Computed values

## O_i near the m-HfO2(001)/a-SiO2 interface, 2.3 Å into the monoclinic HfO2 from interface 2, bonded to 3 Hf at charge 0, bonded to 3 Hf at charge -2
HSE06 results
remark: one site in one model; the defect moves or rebonds away from this site
total spin moment in charge state 0: 0.00 μ_B
length of the shortest bond formed by the O atom, with Hf, charge state 0: 2.025 angstrom
intrinsic atomic orbital (IAO) partial charge of O in charge state 0: -0.75 e

## O vacancy with added 2 H near the interface of SiO2 on the polar faces of 4H-SiC, 2.6 Å into the amorphous SiO2 from interface 1, the Si face, (0001), of 4H-SiC against SiO2
HSE06 results
remark: one site in one model; its rebonding leaves an atom further out short of a bond
total spin moment in charge state +2: 0.00 μ_B

## O vacancy near the interface of orthorhombic HfO2(100) on amorphous Al2O3, 3.9 Å into the amorphous Al2O3 from interface 2, at a site bonded to 3 Al
HSE06 results
remark: one site in one model
total spin moment in charge state +2: 0.00 μ_B
minimum aluminum–aluminum separation across the vacancy in the +2 charge state: 3.07 angstrom

## interstitial H near the interface of SiO2 on relaxed Si0.25Ge0.75(001), 1.2 Å into the amorphous SiO2 from interface 2, bonded to 1 Ge at charge +1, bonded to 1 Si at charge -1
HSE06 results
remark: one site in one model
total spin moment in charge state +1: 0.00 μ_B
length of the shortest bond formed by the H atom, with Ge, charge state +1: 1.523 angstrom
intrinsic atomic orbital (IAO) partial charge of H in charge state +1: -0.01 e

## O interstitial near the SiO2/Si3N4 interface, 1.5 Å into the amorphous Si3N4 from interface 2, bonded to 3 Si at charge +2, bonded to 2 Si at charge -2
HSE06 results
remark: one site in one model; the defect moves or rebonds away from this site; its depth differs with its charge
total spin moment in charge state -2: 0.00 μ_B
length of the shortest bond formed by the O atom, with Si, charge state -2: 1.590 angstrom
intrinsic atomic orbital (IAO) partial charge of O in charge state -2: -0.91 e

## near-interface H interstitial in the o-Hf0.5Zr0.5O2(100)/a-Al2O3 stack, 1.4 Å into the orthorhombic Hf0.5Zr0.5O2 from interface 1, bonded to 1 O + 1 Zr at charge +1, bonded to 2 Hf + 1 Zr at charge -2
HSE06 results
remark: one site in one model
total spin moment in charge state +1: 0.00 μ_B
length of the shortest bond formed by the H atom, with O, charge state +1: 1.006 angstrom
intrinsic atomic orbital (IAO) partial charge of H in charge state +1: 0.35 e

## O-vacancy complex with 2 N in place of 2 neighboring O, near the interface between amorphous SiO2 and the amorphous InGaZnO4 beneath it, 1.6 Å into the amorphous SiO2 from interface 1
HSE06 results
remark: one site in one model
total spin moment in charge state +4: 0.00 μ_B

## Si dangling bond (backed by three O) with P in place of the Si near the interface of SiO2 on Si0.75Ge0.25(001) strained to Si, 3.6 Å into the amorphous SiO2 from interface 2
HSE06 results
remark: one site in one model
total spin moment in charge state 0: 0.00 μ_B
length of the shortest bond formed by the P atom, with O, charge state 0: 1.617 angstrom
intrinsic atomic orbital (IAO) partial charge of P in charge state 0: 1.31 e